Calculated properties

With DFT-r2SCAN, we obtain for Y2ScTe2 (space group P4/mbm) a volume of 26.6 Å³/atom. With DFT-r2SCAN, we obtain for SnPb$_{4}$SSe$_{4}$ (space group I4/m) a volume of 28.5 Å³/atom. Calculations on Al$_{3}$NiTi$_{2}$(10$\bar{1}$0) (space group P6$_{3}$/mmc) (8.8 Å thin film) with DFT-HSE06 yield a theoretical band gap of 0.00 eV. Calculations on Li substituting for Mg (next to 12 Mg) in Mg14YMn (space group P-6m2) (1 in 42) with DFT-PBEsol yield a density of states within about 0.4 eV of the Fermi level of 0.565 states/eV per atom, a spin polarisation near the Fermi level of -17.71 %, a net spin moment of the cell of 13.07 μB and a largest spin moment on one atom of 4.007 μB. Calculations on MnMgP(100) (space group P4/nmm) (3.7 Å thin film) with r2SCAN+SOC yield a net magnetic moment of 1.33 μB/atom. With DFT-PBEsol, we obtain for the (110) surface of Ta8Sn (space group I4/mmm) (6.9 Å film) a work function of 4.93 eV. Calculations on Ruddlesden-Popper strontium orthotitanate(100) (9.7 Å thin film) with DFT (LDA) (remark: doubtful: it includes the strain energy of another functional's geometry) yield a surface energy of 1.24 J/m2. With DFT-r2SCAN, we obtain for GaTi$_{2}$Si$_{3}$(010) (space group Amm2) (7.1 Å thin film) a mean distance to the nearest neighbour of 2.520 Å, a distance between the film's outermost nuclei of 5.701 Å and a shortest distance between two atoms of 2.432 Å. With DFT-HSE06, we obtain for Br$_{\mathrm{Cl}}$ in CuH$_{3}$NCl (space group I2$_{1}$3) (1-in-8 replacement) a substitution energy of 0.31 eV. Calculations on Sc4Rh2CoNi (space group C2/m) with BEEF-vdW yield a density of states within about 0.4 eV of the Fermi level of 0.609 states/eV per atom. With HISS+SOC, we obtain for PbB$_{2}$Se$_{4}$(100) (space group I422) (11.1 Å thin film) a theoretical band gap of 1.69 eV. Calculations on CsHSe(100) (space group P2$_{1}$/m) (9.5 Å thin film) with DFT (LDA) yield an electron affinity of 1.94 eV. With DFT-PBEsol, we obtain for CaY2InN (space group P4/mmm) a density of states within about 0.4 eV of the Fermi level of 0.376 states/eV per atom, a shear modulus (Hill average) of 63.93 GPa, a Young's modulus (Hill average) of 151.9 GPa, an elastic constant C11 of 170.2 GPa, an elastic constant C12 of 50.48 GPa and an elastic constant C13 of 37.19 GPa. With r2SCAN+D3(BJ), we obtain for CaNaClBr$_{2}$(100) (space group Cmcm) (6.2 Å thin film) an ionization energy of 5.94 eV. Calculations on P$_{\mathrm{S}}$ in AgTi$_{3}$S$_{6}$ (space group P$\bar{3}$1c) (1-in-24 replacement) with DFT-PBEsol yield a density of states within about 0.4 eV of the Fermi level of 0.369 states/eV per atom. With DFT-r2SCAN, we obtain for ordered K$_{0.4}$Li$_{0.6}$Br (space group C2/m) a formation energy of -1.93 eV/atom. With PBEsol+DMFT, we obtain for intermetallic Y2MnPt3Al4 (space group P-4m2) a largest lasting moment of a d shell in the paramagnet of 3.245 μB and a largest instantaneous moment of a d shell of 3.451 μB. Calculations on Pt$_{7}$Pd$_{5}$Sc$_{2}$Mg$_{2}$ (space group I$\bar{4}$2m) with DFT-HSE06 yield a theoretical band gap of 0.00 eV. With rVV10, we obtain for PtHfSe$_{2}$Te$_{2}$ (space group Cm) a theoretical band gap of 0.00 eV. Calculations on CrPO$_{5}$ (space group P4/n) with DFT-r2SCAN yield a largest spin moment on one atom of 1.114 μB. With DFT-PBEsol, we obtain for Pb$_{\mathrm{Ba}}$ in SnTiBa$_{2}$O$_{6}$ (space group Fm$\bar{3}$m) (1-in-8 replacement) a substitution energy of 4.36 eV. With DFT-HSE06, we obtain for the (010) surface of Ca2AuGa (space group Amm2) (4.1 Å film) a theoretical band gap of 0.00 eV. Calculations on Sn$_{\mathrm{Al}}$ (next to 4 P) in ordered AlP$_{0.75}$As$_{0.25}$ (space group P$\bar{4}$m2) (1-in-16 replacement) with DFT-r2SCAN (remark: doubtful) yield a substitution energy of 2.30 eV. Calculations on CoW(11$\bar{2}$0) (space group R$\bar{3}$m) (6.7 Å thin film) with DFT-HSE06 yield a work function of 4.08 eV. With DFT-PBEsol, we obtain for Ga$_{2}$AgSc$_{8}$ (space group C2/m) a shortest distance between two atoms of 2.741 Å. With DFT-PBEsol, we obtain for SnPtS(100) (space group Pca2$_{1}$) (6.1 Å thin film) an ionization energy of 5.51 eV. Calculations on the (10-10) surface of Zr6CuAs2 (space group P-62m) (6.4 Å film) with DFT (LDA) (remark: doubtful: it includes the strain energy of another functional's geometry) yield a surface energy of 1.95 J/m2. Calculations on Va$_{\mathrm{Cs}}^{0}$ in BiCs$_{2}$F$_{6}$ (space group P$\bar{3}$m1) (27-atom cell, μ$_{i}$ = μ$_{i}$(pure element)) with SevenNet-l3i5 (machine-learned potential) yield a formation energy of 4.93 eV. With mBEEF, we obtain for Va$_{\mathrm{Ag}}^{0}$ (site 1 of 2) in Al$_{2}$GaAg$_{3}$ (space group Pmmn) (24-atom simulation cell) (remark: doubtful) a density of states within about 0.4 eV of the Fermi level of 0.245 states/eV per atom. With DFT-PBEsol, we obtain for the (11-20) surface of LaRu (space group P63/mmc) (4.9 Å film) a surface energy of 1.05 J/m2. With DFT-HSE06, we obtain for Fe$_{\mathrm{Co}}^{0}$ in Co$_{4}$FeCuSe$_{8}$ (space group I$\bar{4}$m2) (28-atom cell, μ$_{i}$ = μ$_{i}$(pure element)) (remark: not the ground state; doubtful: it includes the strain energy of another functional's geometry) a formation energy of 0.65 eV. Calculations on RhSrF$_{6}$(11$\bar{2}$0) (space group R$\bar{3}$m) (10.8 Å thin film) with DFT-PBEsol yield a work function of 7.39 eV.